| formula | case | theory | remark | result |
|---|---|---|---|---|
| a free-standing (111) film of 3 cation layers cut from polar orthorhombic (Pca21) HfO2 | polar axis c, bare | HSE06 on r2SCAN+rVV10 geometries | not checked against measurements; the k-mesh can miss a band edge | ionisation energy (polarization's positive face) 6.69 eV; ionisation energy (polarization's negative face) 7.95 eV; electron affinity (polarization's positive face) 1.87 eV; electron affinity (polarization's negative face) 3.13 eV; theoretical band gap (counting any surface states) 4.82 eV |
| free-standing (110) slab of tetragonal (P42/nmc) Hf0.5Zr0.5O2 with 2 cation layers | indices based on a 3.6 × 3.6 × 5.2 Å unit cell, Hf and Zr ordered on alternate planes, no adsorbates, symmetry fixed | r2SCAN+rVV10 | not checked against measurements; keeps its phase only while its symmetry is held; the k-mesh can miss a band edge | ionisation energy (mean of both faces) 7.09 eV; electron affinity (mean of both faces) 5.58 eV; theoretical band gap (counting any surface states) 1.51 eV |
| freestanding ZrO2 membrane with (100) faces and 6 cation layers, derived from the antipolar orthorhombic Pbca polymorph | planes indexed using lattice constants 10.1, 5.3, 5.1 Å, surface oxygen replaced by NH, 1 on each face of the 27 Å² cell | r2SCAN+rVV10 | not checked against measurements; sensitive to the arrangement of H; the k-mesh can miss a band edge | ionisation energy (mean of both faces) 5.72 eV; electron affinity (mean of both faces) 2.82 eV; theoretical band gap (counting any surface states) 2.90 eV |